Within RPBE, a Mo adatom on Fe(110) (remark: functionals disagree on its spin) is found to have a nearest-neighbor Fe distance at the lowest-energy site of 2.24 Å, an elevation above the unadsorbed surface's outermost atom at the energetically lowest site of 1.61 Å, a Bader partial charge at the energetically preferred site of 0.17 e and a Hirshfeld spin moment (absolute value) of the adsorbed atom at its global-minimum adsorption site of 1.54 μ_B.